First-principles data

compound; space group; system; theory; volume per atom [Å³ per atom]
HfSnF6; R-3; -; r²SCAN; 20.4
CuMnTeO5F; Pna21; -; HSE06; 11.2
TiMoAl6; P4/mmm; -; r²SCAN; 15.1
YCo(BO3)2; C2/c; -; r2SCAN+U; 9.5
MgB2C; Amm2; -; r²SCAN; 9.5
LiCuTe; F-43m; -; r2SCAN+rVV10; 18.6
Au2SbI; I4_1/amd; -; r2SCAN+rVV10; 29.1
Mn2Pd2GaGe; P-3m1; -; r²SCAN; 15.1
Hf2V5Ni3; R-3m; -; r²SCAN; 14.1
Mn2Rh12P7; P-6; -; r²SCAN; 13.8
Zr2CrAg; P4/nmm; -; r²SCAN; 19.2
Mo2SiO5; R-3c; -; r²SCAN; 11.9
LiFe3Pd4Al8; R-3m; -; r²SCAN; 13.4
LaCuZrN2; P2_1/m; non-spin-polarized; r²SCAN; 14.8
ScSnNbO6; Pbca; -; r²SCAN; 12.5
InGaSb4; Cm; -; r2SCAN+rVV10; 31.1
PrZn3MnN4; P-1; -; r²SCAN; 12.5
AlHTe; P2_1/c; -; r2SCAN+rVV10; 20.6
ZnSb2; I41/amd; -; r2SCAN+rVV10; 29.9
Sr4ZnO5; Pmc2_1; non-spin-polarized; r²SCAN; 15.7
Hf12Re3Ir49; I4/mmm; -; r²SCAN; 15.1
W3Si4; I4/mmm; -; r²SCAN; 13.7
MgNiFeSnSe4; Pmmm; -; r2SCAN+rVV10; 21.5
MgCd2Te3; Cmc2_1; -; HSE06; 34.8